Calculated properties

When tetragonal Bi2CaMgRb2 [P-4m2, tetragonal] is calculated with r2SCAN, the me* is 0.12 m_0. When rhombohedral AsGa5P4 [R3m, rhombohedral] is calculated with LDA (remark: doubtful), the me* is 0.19 m_0. When Ga5BN6 [P3m1] is calculated with r2SCAN, the me* is 0.22 m_0. When tetragonal Cl4CsH2Rb [I422, tetragonal] is calculated with PBEsol+D3(BJ), the me* is 0.42 m_0. When cubic IrSiTa [F-43m, cubic] is calculated with BLYP, the me* is 0.26 m_0. We ran HSE06 on hexagonal BrCsF2 [P63/mmc, hexagonal] and found that its me* is 0.99 m_0. We ran LDA on Sc2O2S [P-3m1] and found that its me* is 0.79 m_0. We ran r2SCAN on tetragonal CdMgTe4Zn2 [P-42m, tetragonal] and found that its me* is 0.13 m_0. When SrGe2Br5Cl [Cm] is calculated with SCAN+rVV10, the me* is 0.66 m_0. We ran r2SCAN on MgCdZn2Te2S2 [Cm] and found that its me* is 0.16 m_0. When AgSnSeF [P4/nmm] is calculated with PBEsol (remark: doubtful), the me* is 0.26 m_0. When tetragonal Ag2SiTe4Zn [I-4, tetragonal] is calculated with r2SCAN, the me* is 0.11 m_0. When Cd3Zn5S6Se2 [P3m1] is calculated with HLE17, the me* is 0.23 m_0. When tetragonal AgAlGeO4 [I-4, tetragonal] is calculated with PBEsol, the me* is 0.38 m_0. We ran r2SCAN on rhombohedral Ca2O6SbY [R3, rhombohedral] and found that its me* is 0.48 m_0. We ran r2SCAN on monoclinic Ge6S2SeTe3 [C2/m, monoclinic] (remark: doubtful: the gap is so narrow that the bands may be inverted) and found that its me* is 0.06 m_0. When cubic AsKNa2 [Fm-3m, cubic] is calculated with LDA, the me* is 0.08 m_0. We ran TASK on orthorhombic Hf2N2Se [Immm, orthorhombic] (remark: doubtful) and found that its me* is 0.46 m_0. When trigonal F6GeLiTl [P312, trigonal] is calculated with r2SCAN, the me* is 0.88 m_0. When rhombohedral Al3As3BiGa [R3m, rhombohedral] is calculated with r2SCAN, the me* is 0.11 m_0. We ran r2SCAN on rhombohedral CsI6Rb2Y [R3, rhombohedral] (remark: doubtful) and found that its me* is 3.29 m_0. We ran r2SCAN+D3(BJ) on TiPt2S3Se3 [Cm] (remark: doubtful) and found that its me* is 1.02 m_0. When monoclinic Ca6S2Se3 [C2/m, monoclinic] is calculated with r2SCAN+D4 (remark: doubtful), the me* is 0.60 m_0. We ran r2SCAN on monoclinic Br2Ge4O2S [C2/m, monoclinic] and found that its me* is 0.39 m_0. When Zr2PtS3Se3 [P3m1] is calculated with TASK, the me* is 0.65 m_0. When orthorhombic O2PbSr [Pmc21, orthorhombic] is calculated with mBJ, the me* is 0.42 m_0. We ran mTASK on AgInGa4Te3SSe4 [Cm] (remark: doubtful) and found that its me* is 0.33 m_0. When CaThBr6 [C2/m] is calculated with r2SCAN+D3(BJ) (remark: doubtful), the me* is 7.89 m_0. We ran PBEsol on tetragonal K2O2Zn [I4/mmm, tetragonal] and found that its me* is 0.61 m_0. We ran PBEsol on Sr2TlTaO6 [C2/m] and found that its me* is 0.36 m_0. We ran HSE06 on cubic Cu4InLa [F-43m, cubic] and found that its me* is 1.18 m_0. When hexagonal Br6Ra2Sr [P-62m, hexagonal] is calculated with r2SCAN, the me* is 0.45 m_0.